Calculated properties

| formula | space group | case | functional | remark | result |
|---|---|---|---|---|---|
| Ca2CuMg2 | R-3m, #166 | (11-20) surface, 10.4 Å film | BLYP | - | calculated VBM–CBM gap 0.00 eV |
| Al7Ba2Mg | P-4m2, #115 | neutral V_{Ba} defect, 30-atom cell | PBEsol | - | average DOS within approximately ±0.4 eV of the Fermi level 0.355 states/eV per atom |
| CKNO | R3m, #160 | Si_{N} defect, 1 in 16 | r2SCAN | doubtful: it includes the strain energy of another functional's geometry | energy of substitution 4.39 eV |
| BaGeRhSr | R3m, #160 | (11-20) surface, 4.3 Å film | PBEsol | doubtful | average DOS within approximately ±0.2 eV of the Fermi level 0.927 states/eV per atom |
| Ca2Pd3Sb4Ti | P-4m2, #115 | neutral Sb_{Pd} defect (4-fold site), 30-atom cell | r2SCAN | - | average outward breathing displacement of the defect's nearest neighbours 0.355 angstrom; maximum host-atom displacement 0.364 angstrom |
| Ti9ZnIn2 | P4/mmm | neutral Ti vacancy (site 4 of 4), 24-atom cell | r2SCAN | - | average DOS within approximately ±0.4 eV of the Fermi level 1.247 states/eV per atom |
| Lu2Sc2CS3 | Cmmm | - | PBEsol | - | mean atomic volume 17.0 Å³ per atom |
| LiBa3Ta2O9 | P-3m1 | neutral B interstitial, 30-atom cell | HSE06 | - | average DOS within approximately ±0.4 eV of the Fermi level 0.060 states/eV per atom |